Calculated properties

## cubic MgGd₄Rh (F4̄3m)
PBE+U results
formation energy: -0.34 eV atom⁻¹

## cubic V₄GeS₈
RPBE results
remark: doubtful: it includes the strain energy of another functional's geometry
formation energy: -0.76 eV atom⁻¹

## hexagonal WMoN₂ (P6̄m2)
PBE results
formation energy: -0.31 eV atom⁻¹

## orthorhombic ZrTa₃Si₄ (Pmm2)
PBEsol results
remark: doubtful: it includes the strain energy of another functional's geometry
formation energy: -0.36 eV atom⁻¹

## orthorhombic TaNbN₂ (Imm2)
WC results
remark: doubtful: it includes the strain energy of another functional's geometry
formation energy: -1.58 eV atom⁻¹

## SnGe3Se2Te2 (C2/m)
MACE-MPA-0 (machine-learned potential) results
formation energy: -0.19 eV atom⁻¹

## MgHg3S2Se2 (P3m1)
PBEsol results
remark: doubtful: it includes the strain energy of another functional's geometry
formation energy: -0.42 eV atom⁻¹

## monoclinic SnPbSi₂Ge₄ (Pm)
r2SCAN results
remark: doubtful: it includes the strain energy of another functional's geometry
formation energy: 0.13 eV atom⁻¹

## ScAsSe2Te (R3m)
PBE+D3(BJ) results
formation energy: -0.88 eV atom⁻¹

## orthorhombic Pt₃PdSi₂ (Amm2)
LDA results
remark: doubtful: it includes the strain energy of another functional's geometry
formation energy: -0.70 eV atom⁻¹

## trigonal ScInGa₂S₆ (P3̄m1)
r2SCAN results
formation energy: -1.01 eV atom⁻¹

## trigonal FeMo₂ (P3̄m1), P-3m1 order with 67% unlike pairs
PBEsol results
formation energy: 0.14 eV atom⁻¹

## orthorhombic GdAu₃In₃ (Pmmn)
PBE+U results
formation energy: -0.43 eV atom⁻¹

## SnPb3 (P-4m2)
PET-MAD-S 1.6 (machine-learned potential) results
formation energy: 0.15 eV atom⁻¹

## RbBiO2 (R-3m)
PBEsol results
remark: doubtful: it includes the strain energy of another functional's geometry
formation energy: -1.28 eV atom⁻¹

## moissanite-6H (carborundum), started as P63mc
r2SCAN results
remark: doubtful: it includes the strain energy of another functional's geometry
formation energy: -0.36 eV atom⁻¹
lab value: formation enthalpy = -65.2 kJ/mol, or -0.338 eV/atom (6H, 298 K)

## tetragonal Ti₂CoCu (P4/mmm)
PBEsol results
remark: doubtful: it includes the strain energy of another functional's geometry
formation energy: -0.22 eV atom⁻¹

## monoclinic CuZnW₂O₈ (P2)
LDA results
remark: doubtful: it includes the strain energy of another functional's geometry
formation energy: -2.08 eV atom⁻¹

## TaNb3N4 (Cmmm)
PBE results
formation energy: -0.97 eV atom⁻¹

## hexagonal BiTeF (P6₃mc)
LDA results
formation energy: -1.17 eV atom⁻¹

## rhombohedral GeHf₅N₈ (R3̄m)
PET-OMat-S (machine-learned potential) results
formation energy: -1.33 eV atom⁻¹

## rhombohedral YSc₂In₂N₅ (R3m)
PET-MAD-S 1.6 (machine-learned potential) results
formation energy: -1.25 eV atom⁻¹

## orthorhombic Cs₂PbMgBr₆ (Pmm2)
SevenNet-l3i5 (machine-learned potential) results
formation energy: -1.53 eV atom⁻¹

## trigonal HgZn₃S₂Te₂ (P3m1)
PET-OMat-S (machine-learned potential) results
formation energy: -0.42 eV atom⁻¹